{"formula": "tetragonal HfZrRu2Sn2", "sg": "P-4m2", "xc": "PET-OMAD-S (machine-learned potential)", "formation energy [eV atom⁻¹]": -0.34}
{"formula": "tetragonal Ca4PbO5", "sg": "I4/m", "xc": "SevenNet-l3i5 (machine-learned potential)", "remark": "without LO-TO splitting", "highest optical phonon frequency at Γ [cm⁻¹]": 406}
{"formula": "tetragonal Al2Te5", "sg": "I4/m", "xc": "AFQMC", "atomization energy per atom [eV atom⁻¹]": 3.092}
{"formula": "trigonal In5GaAs3Bi3", "sg": "P3m1", "xc": "PBEsol", "frequency of the lowest Γ-point optical mode (negative values denote imaginary frequencies) [cm⁻¹]": 17.19}
{"formula": "tetragonal InAl2N3", "sg": "I-4m2", "case": "at a pressure of 10 GPa", "xc": "PET-OMat-S (machine-learned potential)", "volume per atom [Å³/atom]": 11.6}
{"formula": "rhombohedral Ti3VCN3", "sg": "R3m", "xc": "PBEsol", "remark": "without LO-TO splitting", "highest optical phonon frequency at Γ [cm⁻¹]": 689}
{"formula": "tetragonal ScGaAl2N4", "sg": "P4mm", "case": "at a pressure of 4 GPa", "xc": "HSE06", "calculated lowest direct bandgap [eV]": 1.867}
{"formula": "trigonal Hf2ZrSe4Te2", "sg": "P3m1", "xc": "HSE12", "remark": "doubtful", "calculated lowest direct bandgap [eV]": 1.105}